First-principles data

When Mg2PtZn (Cmcm) is calculated with r²SCAN, the absorption of a small sphere in water (400 to 700 nm) is 19 μm²/μm³ and the absorption of a small sphere in water (700 to 1350 nm) is 4.7 μm²/μm³.
We ran r2SCAN+rVV10 on MnTc$_2$O$_8$ (#12) and found that its mean spins with what they induce (Mn) is 5 μB.